r2SCAN+rVV10 run on freestanding (101)-oriented tetragonal ZrO₂ (P42/nmc) thin film with a thickness of 6 cation layers, orientation given in the axes of a 3.6 × 3.6 × 5.2 Å cell, both faces clean (remark: not checked against measurements; the k-mesh can miss a band edge) finished: ionisation energy (mean of both faces) = 7.14 eV, electron affinity (mean of both faces) = 2.93 eV, calculated band gap (counting any surface states) = 4.21 eV
one-shot HSE06 on r2SCAN+rVV10 orbitals and geometries run on antipolar o-HfO₂ (011) film (Pbca, freestanding, 8 cation layers thick), indexed with a = 10.0 Å, b = 5.2 Å, c = 5.0 Å, coverage of 3 H₂O per 72 Å² on each surface (remark: this method missed its lab check; sensitive to the arrangement of H; the k-mesh can miss a band edge) finished: ionisation energy (from the bulk band edge, mean of both faces) = 7.64 eV